{"formula": "amorphous indium-gallium oxide (3:1 In:Ga)", "case": "O atom (bonded to 3 In; 2.65 Å from the defect) at interstitial H (charge -1; as a hydroxyl; nearest metals In at 2.3 Å, In at 2.4 Å, In at 2.7 Å, In at 2.9 Å and In at 2.9 Å)", "xc": "r²SCAN", "remark": "such values missed their lab check; a learned potential made the glass; metals trap two of the electrons, and in HSE06 such forms are almost never as stable as charge +1", "quadrupole coupling C_Q of ¹⁷O [MHz]": 3.58, "field-gradient asymmetry η": 0.54}
{"formula": "acetylacetone (enol) adsorbed on Si(111), with one F on each top Si atom", "case": "molecular adsorbate, areal density 0.87 nm⁻²", "xc": "rev-vdW-DF2//r²SCAN+rVV10", "remark": "not checked against measurements; an idealized termination", "adsorption energy (negative if bound) [eV]": -0.29}
{"formula": "clean surface of HfO2 in the amorphous phase", "case": "surface O atom (bonded to H and 2 Hf; 0.5 Å below the adsorbate-free surface's top heavy atom) beside reacted HBr (split into Br (on Hf) and H (on O)), surface coverage 0.84 nm⁻²", "xc": "r²SCAN+rVV10", "remark": "one small patch, and a learned potential made the glass; other products may be lower", "bond length O-H [Å]": 0.96, "shortest bond length O-Hf [Å]": 2.17, "longest bond length O-Hf [Å]": 2.18}
{"formula": "(101) α-cristobalite SiO2 bearing 4.9 NH2 groups per nm²", "case": "etch step (*O)3Si(NH2) + HF(g) + HF(g) → (*O)2SiF(NH2) + *OH + HF(g) (HF breaking the Si-O back bond, with a second HF as the proton's relay), 1.63 nm² supercell", "xc": "HSE06-D3(BJ)//r²SCAN+rVV10", "remark": "r2SCAN+rVV10 missed its lab check on barriers; a better way to the gas may need less; a higher saddle may lie on the way; the surface is metastable, as it has a lower form", "overall barrier (largest rise from any state to a later one, desorption included) [eV]": 1.86}
{"formula": "monoclinic ZrO2", "sg": "P21/c", "case": "Ni on Zr's site, net spin 2 μB at charge +2 and 1 μB at charge +1, in a metastable form at charge +1", "xc": "HISS", "remark": "the same atoms are lower as another defect; the host also self-traps holes; such barriers missed their lab check, and real ones can be far lower", "classical capture barrier from the configuration-coordinate curves (hole capture at charge +1) [eV]": 0.03, "Marcus capture barrier (hole capture at charge +1) [eV]": 0.03}
{"formula": "product complex of the gas-phase protolysis Rh(EtCp)(chd) + HBr → Rh(chd)Br + EtCpH", "case": "singlet; EtCpH: 1-ethylcyclopentadiene, chd: 1,3-cyclohexadiene", "xc": "ωB97X-D3(BJ)", "H-C distance (bond that the reaction forms) [Å]": 1.10, "H-C Mayer bond order (bond that the reaction forms)": 0.93}
{"formula": "Ag", "sg": "Fm-3m", "case": "interstitial N at the coherent twin boundary on (111)", "xc": "r²SCAN (VASP)", "remark": "not checked against measurements", "segregation energy (on the lowest site in the fault, negative if bound) [eV]": -0.103}
{"formula": "single hydrogen atom on the (0001) face of zinc", "xc": "r²SCAN+rVV10", "remark": "this method missed its lab check on barriers", "hopping diffusion barrier in the easiest direction [eV]": 0.103}